Relaxed structures from a DFT study of Si2H6 adsorbed on Co/Si-terminated CoSi(100) precovered with 0.6 iPr-dad per nm²

They can include metastable forms and reference structures, such as a clean host or a free molecule. Learned potentials proposed many of the starting structures, and made any amorphous part.

A slab (C8Co64H22N2Si66), relaxed in rev-vdW-DF2 with the first 64 atoms held:
162
Lattice="12.4992 0 0 0 12.4992 0 0 0 30" pbc="T T F"
Co 0 2.219 6
Co 6.25 2.219 6
Co 3.125 5.344 6
Co 9.374 5.344 6
Co 0 8.469 6
Co 6.25 8.469 6
Co 3.125 11.594 6
Co 9.374 11.594 6
Si 0.983 0 6.055
Si 7.232 0 6.055
Si 4.107 3.125 6.055
Si 10.357 3.125 6.055
Si 0.983 6.25 6.055
Si 7.232 6.25 6.055
Si 4.107 9.374 6.055
Si 10.357 9.374 6.055
Si 4.687 0.58 6.874
Si 10.937 0.58 6.874
Co 2.468 1.562 6.929
Co 8.718 1.562 6.929
Si 1.562 3.704 6.874
Si 7.812 3.704 6.874
Co 5.593 4.687 6.929
Co 11.842 4.687 6.929
Si 4.687 6.829 6.874
Si 10.937 6.829 6.874
Co 2.468 7.812 6.929
Co 8.718 7.812 6.929
Si 1.562 9.954 6.874
Si 7.812 9.954 6.874
Co 5.593 10.937 6.929
Co 11.842 10.937 6.929
Co 4.687 2.468 8.21
Co 10.937 2.468 8.21
Co 1.562 5.593 8.21
Co 7.812 5.593 8.21
Co 4.687 8.718 8.21
Co 10.937 8.718 8.21
Co 1.562 11.842 8.21
Co 7.812 11.842 8.21
Si 0.58 1.562 8.264
Si 6.829 1.562 8.264
Si 3.704 4.687 8.264
Si 9.954 4.687 8.264
Si 0.58 7.812 8.264
Si 6.829 7.812 8.264
Si 3.704 10.937 8.264
Si 9.954 10.937 8.264
Co 5.344 0 9.139
Co 11.594 0 9.139
Si 3.125 0.983 9.084
Si 9.374 0.983 9.084
Co 2.219 3.125 9.139
Co 8.469 3.125 9.139
Si 0 4.107 9.084
Si 6.25 4.107 9.084
Co 5.344 6.25 9.139
Co 11.594 6.25 9.139
Si 3.125 7.232 9.084
Si 9.374 7.232 9.084
Co 2.219 9.374 9.139
Co 8.469 9.374 9.139
Si 0 10.357 9.084
Si 6.25 10.357 9.084
Co 0.013 2.218 10.416
Co 6.252 2.214 10.414
Co 3.136 5.35 10.426
Co 9.381 5.326 10.429
Co 0.011 8.46 10.425
Co 6.274 8.484 10.44
Co 3.134 11.582 10.418
Co 9.377 11.59 10.445
Si 0.984 0 10.486
Si 4.102 3.141 10.477
Si 10.353 3.117 10.491
Si 7.232 6.244 10.492
Si 0.981 6.252 10.495
Si 4.121 9.377 10.495
Si 10.357 9.365 10.498
Si 7.237 12.485 10.519
Si 4.674 0.586 11.29
Si 10.969 0.568 11.28
Co 2.475 1.549 11.294
Si 1.562 3.703 11.299
Si 7.818 3.685 11.321
Co 5.605 4.671 11.308
Co 11.854 4.657 11.313
Si 4.697 6.826 11.309
Si 10.938 6.808 11.3
Co 2.49 7.79 11.314
Co 8.738 7.773 11.303
Si 1.565 9.938 11.295
Si 7.843 9.959 11.311
Co 11.866 10.899 11.301
Co 8.744 1.519 11.374
Co 5.631 10.937 11.38
Co 4.693 2.516 12.587
Co 10.985 2.487 12.604
Co 1.606 5.619 12.613
Co 7.844 5.596 12.617
Co 4.741 8.745 12.621
Co 10.992 8.72 12.615
Co 1.61 11.869 12.599
Si 6.773 1.605 12.675
Si 3.704 10.931 12.743
Si 0.622 1.565 12.846
Si 9.947 4.622 12.829
Si 3.732 4.69 12.85
Co 7.847 11.876 12.768
Si 0.614 7.786 12.859
Si 6.878 7.779 12.867
Si 10.022 10.917 12.851
Co 2.206 3.097 13.41
Co 5.331 6.212 13.427
Co 11.569 6.178 13.404
Co 2.216 9.329 13.406
Co 8.494 9.312 13.388
Co 11.65 12.439 13.377
Co 5.304 0 13.475
Si 9.61 0.92 13.512
Si 3.188 0.982 13.461
Co 8.359 3.033 13.513
Si 0.094 4.07 13.472
Si 6.295 4.09 13.497
Si 3.218 7.208 13.48
Si 9.464 7.172 13.464
Si 6.361 10.208 13.519
Si 0.109 10.307 13.469
C 7.798 12.427 14.777
N 8.549 1.177 14.939
N 5.71 11.206 14.975
C 6.369 12.42 15.172
H 8.336 11.6 15.282
H 4.064 10.025 15.42
H 8.924 3.675 15.801
H 10.546 2.924 15.86
H 6.022 0.55 16
C 4.775 10.648 15.994
H 3.498 12.414 16.08
C 8.916 1.562 16.331
C 9.556 2.943 16.34
H 10.766 0.426 16.43
H 6.092 8.946 16.352
C 3.986 11.7 16.761
H 7.962 1.616 16.892
C 5.581 9.738 16.921
C 9.829 0.531 17.001
H 9.36 12.038 17.077
H 3.201 11.199 17.344
H 9.677 3.3 17.373
H 6.342 10.319 17.469
H 4.619 12.259 17.468
H 4.915 9.261 17.655
H 10.079 0.861 18.02
H 7.138 0.765 19.952
H 8.209 11.099 20.095
H 4.571 10.732 20.384
Si 7.402 12.101 20.855
Si 5.381 11.151 21.568
H 8.205 0.079 22.019
H 5.641 9.95 22.416
H 4.59 12.137 22.36
